Simulation summary

| formula | symmetry | system | functional | net magnetization [μB/atom] |
|---|---|---|---|---|
| ruthenium silver fluoride (RuAgF6) | #148 | +2.4% uniaxial strain along [0001], other dimensions held | HSE06 | 0.38 |